Computed values

amorphous HfO$_2$–ZrO$_2$–Lu$_2$O$_3$ (83.2 mol% HfO$_2$, 11.6 mol% ZrO$_2$, 5.3 mol% Lu$_2$O$_3$) was studied in r²SCAN+rVV10 (remark: a learned potential made the glass), where its mass per unit volume equals 9.051 g/cm^3, its E equals 148 GPa, its mean number of nearest neighbours around a cation equals 6.39, its mean bond distance equals 2.121 Å and its ΔE$_{form}$ equals -3.73 eV atom⁻¹.
amorphous Al$_2$O$_3$–TiO$_2$ (90.5 mol% Al$_2$O$_3$, 9.5 mol% TiO$_2$) was studied in r²SCAN+rVV10 (remark: a learned potential made the glass), where its mass per unit volume equals 3.204 g/cm^3, its E equals 158 GPa, its mean number of nearest neighbours around a cation equals 4.64, its mean bond distance equals 1.815 Å and its ΔE$_{form}$ equals -3.23 eV atom⁻¹.
Within r²SCAN with HSE06's shift, amorphous La69Hf23Sc8 oxide (remark: a learned potential made the glass) is found to have a calculated Tauc gap of 5.19 eV and a refractive index at 633 nm of 2.071.
amorphous Ta70Ti19Si11 oxide was studied in r2SCAN meta-GGA (remark: a learned potential made the glass), where its DC dielectric constant equals 16.5.
Within r²SCAN+rVV10, amorphous In$_2$O$_3$–ZnO–GeO$_2$ (38.9 mol% In$_2$O$_3$, 50 mol% ZnO, 11.1 mol% GeO$_2$) (remark: a learned potential made the glass) is found to have a mass per unit volume of 6.332 g/cm^3, an E of 103 GPa, a mean number of nearest neighbours around a cation of 5.05, a mean bond distance of 2.080 Å and a ΔE$_{form}$ of -1.71 eV atom⁻¹.
amorphous Hf92La8 oxide was studied in r2SCAN meta-GGA (remark: a learned potential made the glass), where its DC dielectric constant equals 19.9.
Within r²SCAN+rVV10, amorphous ZnO-SnO$_2$ (molar ratio 57:43) (remark: a learned potential made the glass) is found to have a mass per unit volume of 6.214 g/cm^3, an E of 115 GPa, a mean number of nearest neighbours around a cation of 5.01, a mean bond distance of 2.034 Å and a ΔE$_{form}$ of -1.68 eV atom⁻¹.
amorphous Ge$_{36}$Sb$_{27}$Te$_{37}$ (at.%) was studied in r²SCAN+rVV10 (remark: a learned potential made the glass), where its mass per unit volume equals 5.668 g/cm^3, its E equals 31.2 GPa, its average coordination number equals 3.12, its mean bond distance equals 2.728 Å and its ΔE$_{form}$ equals 0.0871 eV atom⁻¹.
amorphous Al$_2$O$_3$–TiO$_2$–SiO$_2$ (35.1 mol% Al$_2$O$_3$, 33.8 mol% TiO$_2$, 31.1 mol% SiO$_2$) was studied in r²SCAN+rVV10 (remark: a learned potential made the glass), where its mass per unit volume equals 3.203 g/cm^3, its E equals 118 GPa, its mean number of nearest neighbours around a cation equals 4.73, its mean bond distance equals 1.814 Å and its ΔE$_{form}$ equals -3.16 eV atom⁻¹.
amorphous Si94Ti6 oxynitride with 9% N was studied in HSE06 hybrid DFT (remark: a learned potential made the glass), where its calculated band gap including tail states equals 4.17 eV.
amorphous SiO$_2$–Al$_2$O$_3$–CaO (85.1 mol% SiO$_2$, 6.4 mol% Al$_2$O$_3$, 8.5 mol% CaO) was studied in r2SCAN meta-GGA (remark: a learned potential made the glass), where its DC dielectric constant equals 4.70.
Within r²SCAN+rVV10, amorphous ZnO–Al$_2$O$_3$ (82.4 mol% ZnO, 17.6 mol% Al$_2$O$_3$) (remark: a learned potential made the glass) is found to have a mass per unit volume of 4.715 g/cm^3, an E of 105 GPa, a mean number of nearest neighbours around a cation of 4.17, a mean bond distance of 1.920 Å and a ΔE$_{form}$ of -2.12 eV atom⁻¹.
amorphous SiO$_2$–La$_2$O$_3$–TiO$_2$ (71.2 mol% SiO$_2$, 22.7 mol% La$_2$O$_3$, 6.1 mol% TiO$_2$) was studied in r2SCAN meta-GGA (remark: a learned potential made the glass), where its calculated band gap including tail states equals 4.03 eV.
Within r²SCAN+rVV10, amorphous SiO$_2$–ZnO–Al$_2$O$_3$ (72.2 mol% SiO$_2$, 24.7 mol% ZnO, 3.1 mol% Al$_2$O$_3$) (remark: a learned potential made the glass) is found to have a mass per unit volume of 2.745 g/cm^3, an E of 58.3 GPa, a mean number of nearest neighbours around a cation of 3.98, a mean bond distance of 1.711 Å and a ΔE$_{form}$ of -2.72 eV atom⁻¹.
amorphous Al$_2$O$_3$–ZrO$_2$ (41.8 mol% Al$_2$O$_3$, 58.2 mol% ZrO$_2$) was studied in r²SCAN+rVV10 (remark: a learned potential made the glass), where its mass per unit volume equals 4.308 g/cm^3, its E equals 155 GPa, its mean number of nearest neighbours around a cation equals 5.45, its mean bond distance equals 1.971 Å and its ΔE$_{form}$ equals -3.40 eV atom⁻¹.
amorphous SiO$_2$–Al$_2$O$_3$–P$_2$O$_5$–ZrO$_2$ (60.9 mol% SiO$_2$, 24.5 mol% Al$_2$O$_3$, 7.9 mol% P$_2$O$_5$, 6.6 mol% ZrO$_2$) was studied in r²SCAN+rVV10 (remark: a learned potential made the glass), where its mass per unit volume equals 2.533 g/cm^3, its E equals 75.3 GPa, its mean number of nearest neighbours around a cation equals 4.19, its mean bond distance equals 1.702 Å and its ΔE$_{form}$ equals -2.98 eV atom⁻¹.